Calculated properties

## bare Ir(111), ordered monolayer of the carboxylic acid C13H23F3O2 (R-COOH → RCOO* + ½ H2, R = 12,12,12-trifluorododecyl), 3.93 molecules per nm², 1 per cell
rev-vdW-DF2 results
remark: this kind of calculation missed its lab check; such tilts were far too large
inclination of the molecular tails to the surface normal: 46 °

## pristine (0001) facet of β-phase Si3N4, C atom (in C4F5; bonded to F and 2 C, and to N of the surface) of reacted octafluorocyclobutane (split into C4F5 (on N and Si) and 3 × F (on Si)), at a coverage of 0.67/nm²
r2SCAN on r2SCAN+rVV10 geometries results
remark: the surface is metastable, as it has a lower form; other products may be lower
ground-state QTAIM charge of C: 1.09 e
final-state Bader charge of C, including the core-hole charge: 0.07 e
adsorbate's uptake of Bader electrons in response to core ionisation (overstates the charge transfer): 0.71

## amorphous In-Ga-O with In:Ga = 1:5, O atom (bonded to 3 Ga at 1.84 to 1.96 Å), quenched structure 8, no defects
r2SCAN with semicore states results
remark: such values missed their lab check; a learned potential made the glass
¹⁷O C_Q: 6.20 MHz

## amorphous In-Ga-O with In:Ga = 1:1, O atom (bonded to 2 In and 1 Ga; 2.91 Å from the defect) at an O vacancy holding one H (charge +1; as H on metal; the missing O was bonded to 1 In and 2 Ga; nearest metals Ga at 1.9 Å, Ga at 1.9 Å, In at 2.4 Å, In at 3.4 Å and Ga at 3.5 Å)
r2SCAN results
remark: such values missed their lab check; a learned potential made the glass
¹⁷O C_Q: 5.33 MHz
quadrupole asymmetry parameter η: 0.49

## luzonite Ga0.75Al0.25As (space group #215), Mg_i, ordered alloy, under the most favorable growth conditions for the defect, Δμ_Mg = -0.72 eV relative to the elemental phase
r2SCAN with HSE06 band edges results
remark: a lower state may be missing; the guest may have taken a host atom's site; not checked against measurements
formation energy in the 0 charge state with the Fermi level at the valence band maximum: 2.60 eV

## B_Si–H complex near the SiO2/Si(001) interface (model 3), 7.7 Å from interface 1 on the Si side
TASK results
remark: one site in one model; one charge is only metastable; the same calculation in HSE06 missed its lab check
thermodynamic charge-state transition energy (0/-1) from the top of the silicon valence band: 1.12 eV

## CH3N(CH3)CH2CHCH2 on a NiSi(010) surface terminated by both Ni and Si atoms (indexed with b < a < c)
RPBE//rev-vdW-DF2 results
remark: the same calculation in rev-vdW-DF2 missed its lab check
energy of adsorption (negative = exothermic): -1.24 eV
energy of formation from CH4(g), NH3(g) and H2(g): 4.92 eV

## an extra Sb atom in amorphous TiB2, relaxed from the largest voids, mean over sites
RPBE on r2SCAN geometries results
remark: the same calculation in r2SCAN missed its lab check; a learned potential made the glass; the glass settled further at some sites; other atoms move most in some hops; single hops understate the barrier to diffusion
energy barrier of the most facile single hop: 3.32 eV

## ordered Ga0.75Al0.25P (space group #215), Ru_Al, alloy with ordered site occupancies
r2SCAN with HSE06 band edges results
remark: such peaks were too low in GaN
peak photon energy emitted if electron capture by the +1 charge state is radiative: 0.96 eV

## amorphous multicomponent oxide with In, Ga and Zn cations in a mole ratio of 1:1:4, Zn atom (bonded to 5 O at 1.91 to 2.19 Å), quenched structure 6, no defects
r2SCAN with semicore states results
remark: such values missed their lab check; a learned potential made the glass; the sign means little, as η is near 1
QCC C_Q for Zn-67: 22.0 MHz

## CH3NH* → CH2NH* + H* on Pt(111)
harmonic transition-state theory on RPBE//rev-vdW-DF2 results
log10 k_fwd (s⁻¹) at 200 °C: 8.0
log10 k_fwd (s⁻¹) at 300 °C: 8.9
log10 k_fwd (s⁻¹) at 400 °C: 9.6
log10(k_rev/s⁻¹) at 300 °C, per site at unit coverages: 8.1

## amorphous ZnSnO3, reaction Sn-O + H2 → Sn-H + H-O of one molecule with one Sn-O bond, lowest found in a search over such bonds
PBE0-D3(BJ) on r2SCAN+rVV10 geometries results
remark: barely checked against measurements; a learned potential made the glass; probably about 0.2 eV too low, to judge by coupled cluster on molecules; the search is unsure in glasses with a metal; reducing the cations instead may be far more favourable; the molecule may have easier ways to react; the attacked bond doesn't fully break; the energy may include a settling of the glass; a higher saddle may lie on the way
ETS (vs. free gas + empty glass): 1.24 eV

## single Ta atom on suspended 1H-MoS2 monolayer with a nearest opposite-face pair of S vacancies at 6% biaxial tension, relaxed adsorption geometry
r2SCAN+rVV10 results
Ta Bader charge: 0.68 e
Hirshfeld spin population of Ta, N↑ − N↓: 0.09 Bohr magnetons
total spin magnetic moment: 1 Bohr magnetons
shortest Ta–Mo distance d_min: 2.56 Å

## TaN (space group P-62m), B trapped at a vacancy of N
RPBE on rescaled r2SCAN geometries results
remark: not checked against measurements
log10 of the vacancy-to-host-atom ratio at which half of the boron is trapped at 100 °C: -57.8
log10 of the vacancy-to-host-atom ratio at which half of the boron is trapped at 400 °C: -31.8
log10 of the vacancy-to-host-atom ratio at which half of the boron is trapped at 800 °C: -19.7

## 4H-SiC (space group #186), Ti_Si–Cl_C, 4H polytype, charge -1, spin 1, on the quasi-cubic site of C and the quasi-cubic site of Si, about Cs symmetry, nucleus: Si with 4 C at 1.81 to 1.91 Å, 3.17 Å from the atom with the most spin, mean of 4 alike
DD-PBE0 on HSE06 geometries results
spin density integrated over the atom's Voronoi cell: 0.015 electrons

## amorphous Ga-Zn-O with Ga:Zn = 1:1, Ga atom (bonded to 4 O; 3.65 Å from the defect) at an O vacancy holding two H (charge 0; as two H on metals; the missing O was bonded to 2 Ga and 1 Zn; nearest metals Ga at 1.7 Å, Ga at 2.9 Å, Ga at 3.1 Å, Zn at 3.6 Å and Ga at 3.7 Å)
HSE06 on r2SCAN geometries results
remark: such values missed their lab check; a learned potential made the glass; includes a lasting rearrangement of the glass
⁷¹Ga NMR quadrupolar coupling parameter C_Q: -14.9 MHz

## TiC (space group #225), vacancy-mediated Cd diffusion, Ti sublattice, paired with V_Ti, rich limits at the elemental references or the onset of spontaneous vacancy formation, other compounds not considered
PBEsol on r2SCAN geometries results
remark: the same calculation in r2SCAN missed its lab check; a lower path may be missing; diffusion in real samples may be far faster
Ea for diffusion, equilibrium cv, Ti-rich: 6.83 eV
Ea for diffusion, equilibrium cv, C-rich: 6.16 eV

## amorphous In-Zn-O with In:Zn = 1:3, O atom (bonded to 4 Zn; 3.33 Å from the defect) at an O vacancy with one H 3.9 Å away (charge -1; as H on metal; the missing O was bonded to 1 In and 3 Zn; the metals nearest to the vacant site are Zn at 1.5 Å, Zn at 1.7 Å, Zn at 1.8 Å, Zn at 2.6 Å and Zn at 2.9 Å)
r2SCAN results
remark: such values missed their lab check; a learned potential made the glass; metals trap two of the electrons, and in HSE06 such forms are almost never as stable as charge +1
¹⁷O C_Q: -1.76 MHz
quadrupole asymmetry parameter η: 0.74

## water-induced Si–Si bond scission in the Si(SiH3)F2-SiH3 cluster model of silicon in aqueous solution, no extra explicit H2O, [etchant] = 1 M, direct route, no adduct
PBE0-D3(BJ)/SMD//B3LYP-D4 results
remark: this method missed its lab check
Gibbs free energy of the reactant complex relative to the separated reactants at 25 °C: 14.5 kJ/mol
TS Gibbs energy relative to the separated reactants at 25 °C (Si-O formation, Si-Si rupture, H transfer): 137.9 kJ/mol
Gibbs free energy of the product complex relative to the separated reactants at 25 °C: -86.6 kJ/mol

## hydroxylated (-111) surface of monoclinic ZrO2 with 4.5 bridging OH groups per nm², C atom (bonded to H, 2 C and Ru; one of 7 alike) of intact adsorbed Ru(EtCp)2, at a coverage of 0.75/nm²
r2SCAN+rVV10 results
C-H bond distance: 1.08 Å
carbon–carbon bond length: 1.43 Å
C-Ru bond distance: 2.19 Å
height z (z = 0 at the top heavy atom of the adsorbate-free surface): 2.5 Å

## Cu replacing In, plus added H, near the interface of an amorphous HfO2 layer on amorphous In2O3, depth in a-In2O3 = 3.2 Å, relative to interface 1
HSE06 results
remark: one site in one model; the glass itself may hold the carrier; includes a wider rearrangement of the stack; involves a charge at which the stack's own anions bond to each other; its depth differs with its charge; not checked against measurements
Et − Ev (+4/+3), a-In2O3: 0.74 eV
Et − Ev (+3/+1), a-In2O3: 1.36 eV
Et − Ev (+3/0), a-In2O3: 1.32 eV

## α-Al2O3 (space group R-3c), Ge on Al's site next to Hf on Al's site, charge +1, spin 1/2, about C3 symmetry, nucleus: Al with 6 O at 1.83 to 2.05 Å, 2.92 Å from the atom with the most spin, mean of 3 alike
r2SCAN on HSE06 geometries results
remark: this charge is never the stable one
spin density integrated over the atom's Voronoi cell: -0.001 electrons

## Sb2Te3, recoiling Sb atom, tetradymite structure, primary knock-on atom coordinated by 6 Te, 140-atom simulation cell at 0 K with the r2SCAN+rVV10 lattice, Miller-Bravais recoil direction [-1 0.13 0.87 0.07], 18° from the nearest bond direction, straight-line path passing 0.9 Å from the Te atom 2.8 Å ahead, single 32.6 eV recoil event
r2SCAN molecular dynamics results
final N_vac(Sb): 1
final N_vac(Te): 0.00
number of surviving interstitials, off-site atoms and antisites: 3
number of replacement atoms (excluding antisites): 1
final displacement of the primary knock-on atom: 4.2 Å

## cleavage of adsorbed SiH2Cl2 to adsorbed SiHCl2 plus adsorbed H on Ru/Si-terminated CsCl-type RuSi(110) precovered to 2.1 tmm per nm², 0.97 nm² cell, tmm: trimethylenemethane
harmonic transition-state theory on optB88-vdW//rev-vdW-DF2 results
remark: the same calculation in rev-vdW-DF2 missed its lab check on clean surfaces' barriers; the surface itself rearranges; the layer rearranges into a higher form than its reference, and a lower one may exist; an adsorbed state may be short-lived; it may split as it lands
log10 k_fwd (s⁻¹) at 200 °C: 11.1
log10 k_fwd (s⁻¹) at 300 °C: 11.5
log10 k_fwd (s⁻¹) at 400 °C: 11.8

## wurtzite GaN (space group P63mc), Al on Ga's site next to interstitial Be, charge +2, Cs symmetry, local vibrational mode: the 4th highest of 10 found about its light atoms, mostly of atoms other than the defect's Be and Al
r2SCAN results
remark: further local modes may be missing; may lie within the host's longitudinal optical band
wave number within the harmonic approximation: 752 1/cm

## the reaction HCOOH* → HCO* + OH* on Mo(321) precovered with 7.2 Cl per nm², 1.11 nm² cell
harmonic transition-state theory on r2SCAN+rVV10//rev-vdW-DF2 results
remark: the same calculation in rev-vdW-DF2 missed its lab check on clean surfaces' barriers; any barrier to entering the layer is left out
log10 of the reactive sticking coefficient at 300 °C, neglecting site blocking by the layer: 0.0

## zircon-type HfSiO4, F_O–B_Si, charge +1, spin 1/2, about Cs symmetry, nucleus: O with 1 B at 1.43 Å and 2 Hf at 2.38 to 2.50 Å, with the most spin
HSE06 results
Fermi contact hyperfine coupling a_iso of ¹⁷O: -54.9 MHz
uniaxial hyperfine constant b of the oxygen-17 nucleus (A∥ = a + 2b): -123 MHz
¹⁷O quadrupole coupling constant: -11.8 MHz
η: 0.59
spin density integrated over the atom's Voronoi cell: 0.798 electrons
Ns↑ − Ns↓ in the atom's PAW sphere: 0.013 electrons

## Ga replacing Al near the interface between an Al2O3 overlayer and GaN(0001), GaN(0001)/a-Al2O3, Ga face, interface 1, 4.8 Å into a-Al2O3, site coordinated by 4 O
HSE06 results
remark: one site in one model; this method missed its lab check
Fermi-contact term A_iso for Ga-69, atom of highest spin density, q = -1: 5187.3 MHz

## the reaction SiCl4* → SiCl3* + Cl* on Si-terminated Mo3Si(110) precovered with 8.9 C per nm², 1.35 nm² cell
harmonic transition-state theory on r2SCAN+rVV10//rev-vdW-DF2 results
remark: the same calculation in rev-vdW-DF2 missed its lab check on clean surfaces' barriers; the surface itself rearranges; may include a further rebuilding of the surface; a lower path may have been missed
log10 k_fwd (s⁻¹) at 200 °C: 5.6
log10 k_fwd (s⁻¹) at 300 °C: 6.8
log10 k_fwd (s⁻¹) at 400 °C: 7.6
log10 of the reactive sticking coefficient at 300 °C, neglecting site blocking by the layer: -5.0

## InAs (space group #216), sheared along [110] on (001), cell otherwise free to relax
r2SCAN results
minimum eigenvalue of the acoustic tensor at 28% shear strain: 4.7 GPa

## rupture of the Si–N linkage upon OH⁻ attack on Si(NH2)3–NH2 (a molecular model of silicon nitride) in aqueous media, 1 M etchant, 4 more waters treated explicitly, associative channel
PBE0-D3(BJ)/SMD//B3LYP-D4 results
remark: this method missed its lab check
Gibbs free energy of the reactant complex relative to the separated reactants at 25 °C: 20.5 kJ/mol
G(TS1) − G(separated reactants) for Si–O formation at 25 °C: 62.7 kJ/mol
Gibbs free energy of the first intermediate (adduct) relative to the separated reactants at 25 °C: 35.5 kJ/mol
Gibbs free energy of the second intermediate (adduct) relative to the separated reactants at 25 °C: 11.2 kJ/mol
ΔG(TS3, Si–N cleavage) vs. separated reactants at 25 °C: 16.7 kJ/mol
Gibbs free energy of the product complex relative to the separated reactants at 25 °C: -48.1 kJ/mol

## substitutional nitrogen impurity (N_O) in amorphous InGaZnO4, mean over 3 sites with 1 In + 2 Ga + 1 Zn around the replaced O
HSE06 results
remark: a learned potential made the glass; not checked against measurements, and a related check on crystals missed; a single hole may be bound too weakly
(0/+1) level's depth below the conduction band minimum: 0.65 eV